First-principles data

| Formula | Space group | Method | Remark | Mixing enthalpy with respect to Pm-3n Nb3Te and Pm-3n Nb3S [meV atom⁻¹] |
|---|---|---|---|---|
| Nb6TeS | Pm-3 | PET-OMAD-S (machine-learned potential) | doubtful: the cell and its end members may not have kept one structure | 39.80 |